r2SCAN shifted to the HSE06 gap run on Zr2MgO5 (Cmcm, No. 63) finished: onset of direct absorption at 1 per μm = 6.19 eV, theoretical onset above band gap = 0.14 eV, onset of direct absorption at 10 per μm = 6.56 eV, direct absorption at 589 nm = 0.00 per μm, efficiency of an ideal solar cell 0.5 μm thick by direct absorption = 0.0 %